Computed values

vdW-DF gives a neutral Al vacancy in AlSb (space group F-43m) (32-atom cell) (remark: doubtful) a net magnetic moment of the simulation cell (spin only) of 0.315 μ_B and a maximum atom-resolved spin moment of 0.017 μ_B.

r²SCAN gives a neutral magnesium vacancy (site 5 of 5) in Mg5ZnO6 (space group Cm) (36-atom cell) a net magnetic moment of the simulation cell (spin only) of 2 μ_B and a maximum atom-resolved spin moment of 0.183 μ_B.

PBE+D3(BJ) predicts that a neutral interstitial hydrogen atom in cubic ZnTe (32-atom cell) (remark: doubtful) has a net magnetic moment of the simulation cell (spin only) of 0.009 μ_B and a maximum atom-resolved spin moment of 0.001 μ_B.

revPBE predicts that a neutral phosphorus vacancy in LiPSe2 (space group Cc) (under +2.4% of biaxial strain in the (100) plane (on the ordered crystal's own axes), 32-atom cell) (remark: doubtful) has a net magnetic moment of the simulation cell (spin only) of 0.321 μ_B and a maximum atom-resolved spin moment of 0.046 μ_B.

PBEsol predicts that molybdenum replacing arsenic in rhombohedral NaAsF6 (space group R-3) (1 in 4) has a net magnetic moment of the simulation cell (spin only) of 1 μ_B and a maximum atom-resolved spin moment of 0.812 μ_B.

PBE predicts that a neutral copper vacancy in 2H-CuScO2 (32-atom cell) (remark: doubtful) has a net magnetic moment of the simulation cell (spin only) of 0.475 μ_B and a maximum atom-resolved spin moment of 0.137 μ_B.

PBEsol predicts that a neutral lanthanum vacancy (site 5 of 5) in La5YO9 (space group P3m1) (45-atom cell) has a net magnetic moment of the simulation cell (spin only) of 3 μ_B and a maximum atom-resolved spin moment of 0.237 μ_B.

PBE0 predicts that In substituting for Si in chalcopyrite MgSiP2 (space group I-42d) (25% In) (remark: doubtful) has a net magnetic moment of the simulation cell (spin only) of 0.112 μ_B and a maximum atom-resolved spin moment of 0.012 μ_B.